{"compound": "CuGaNiPd", "space_group": "I4̄m2", "method": "TPSS", "density of electronic states g(E) within roughly 0.2 eV on either side of the Fermi level [states/eV per atom]": 0.292, "Fermi velocity averaged over the Fermi surface [10⁵ m/s]": 8.121}
{"compound": "D022 tantalum trialuminide", "system": "(001) plane strained biaxially by +1%", "method": "PBEsol", "density of electronic states g(E) within roughly 0.2 eV on either side of the Fermi level [states/eV per atom]": 0.172, "Fermi velocity averaged over the Fermi surface [10⁵ m/s]": 3.186, "E_strained − E_unstrained [meV per atom]": 3.184, "direction-averaged in-plane stress σ_ip (positive for tension) [GPa]": 3.214}
{"compound": "Ta3In", "space_group": "P4/mmm", "method": "LDA", "density of electronic states g(E) within roughly 0.2 eV on either side of the Fermi level [states/eV per atom]": 0.535, "Fermi velocity averaged over the Fermi surface [10⁵ m/s]": 3.727}
{"compound": "HfNiPtZn", "space_group": "F4̄3m", "system": "(111) plane strained biaxially by +2%", "method": "PBEsol", "density of electronic states g(E) within roughly 0.2 eV on either side of the Fermi level [states/eV per atom]": 0.569, "Fermi velocity averaged over the Fermi surface [10⁵ m/s]": 5.078, "E_strained − E_unstrained [meV per atom]": 9.853, "direction-averaged in-plane stress σ_ip (positive for tension) [GPa]": 5.303}
{"compound": "LaPt2Al3", "space_group": "P6/mmm", "method": "HSE06", "density of electronic states g(E) within roughly 0.2 eV on either side of the Fermi level [states/eV per atom]": 0.380}
{"compound": "TiRu2RhAl2", "space_group": "Cmmm", "system": "-1.2% uniaxial strain along [010]", "method": "r2SCAN+SOC", "density of electronic states g(E) within roughly 0.2 eV on either side of the Fermi level [states/eV per atom]": 0.361, "E_strained − E_unstrained [meV per atom]": 1.849, "σ_uniaxial (tensile > 0) [GPa]": -3.496}
{"compound": "Al₂Ir", "space_group": "Immm", "system": "same cell size and shape as NiAl₂", "method": "PBEsol", "density of electronic states g(E) within roughly 0.2 eV on either side of the Fermi level [states/eV per atom]": 0.319, "Fermi velocity averaged over the Fermi surface [10⁵ m/s]": 5.497}
{"compound": "Ti₄W", "space_group": "I4/m", "method": "HSE06", "density of electronic states g(E) within roughly 0.2 eV on either side of the Fermi level [states/eV per atom]": 1.115}
{"compound": "AuHfZr₄", "space_group": "P4/mmm", "method": "HSE06", "density of electronic states g(E) within roughly 0.2 eV on either side of the Fermi level [states/eV per atom]": 0.884, "G_VRH [GPa]": 48.80, "polycrystalline Young's modulus (Hill) [GPa]": 126.8, "elastic tensor component C11 [GPa]": 175.5, "elastic tensor component C12 [GPa]": 50.90, "elastic tensor component C13 [GPa]": 88.91}
{"compound": "AlNY₃", "space_group": "Pm3̄m", "system": "same cell size and shape as Sc₃AlN", "method": "r2SCAN", "density of electronic states g(E) within roughly 0.2 eV on either side of the Fermi level [states/eV per atom]": 0.293}
{"compound": "Ag₂AuInSn₂", "space_group": "P4̄m2", "method": "PBEsol", "density of electronic states g(E) within roughly 0.2 eV on either side of the Fermi level [states/eV per atom]": 0.374}
{"compound": "cubic perovskite BaMoO3", "space_group": "Pm-3m", "system": "+3.6% biaxial strain in the (001) plane, other dimensions held", "method": "TPSS", "density of electronic states g(E) within roughly 0.2 eV on either side of the Fermi level [states/eV per atom]": 0.442, "E_strained − E_unstrained [meV per atom]": 40.33, "direction-averaged in-plane stress σ_ip (positive for tension) [GPa]": 12.71}
{"compound": "FeMn₂Si", "space_group": "P4/mmm", "system": "same cell size and shape as Mn₂FeZn", "method": "LDA", "density of electronic states g(E) within roughly 0.2 eV on either side of the Fermi level [states/eV per atom]": 1.179, "Fermi velocity averaged over the Fermi surface [10⁵ m/s]": 2.372, "spin polarization around the Fermi energy [%]": -19.48, "maximum spin magnetic moment on a single atom [Bohr magnetons]": 2.051}
{"compound": "AlPd₂Zn", "space_group": "P4/mmm", "method": "LDA", "density of electronic states g(E) within roughly 0.2 eV on either side of the Fermi level [states/eV per atom]": 0.367, "Fermi velocity averaged over the Fermi surface [10⁵ m/s]": 8.066}
{"compound": "B2 nickel monoaluminide", "system": "uniaxial [110] strain of +2%", "method": "LDA", "density of electronic states g(E) within roughly 0.2 eV on either side of the Fermi level [states/eV per atom]": 0.400, "Fermi velocity averaged over the Fermi surface [10⁵ m/s]": 7.214, "E_strained − E_unstrained [meV per atom]": 3.881, "σ_uniaxial (tensile > 0) [GPa]": 5.231}
{"compound": "Al₅AsN₂Sb₂", "space_group": "R3m", "method": "r2SCAN", "density of electronic states g(E) within roughly 0.2 eV on either side of the Fermi level [states/eV per atom]": 0.222}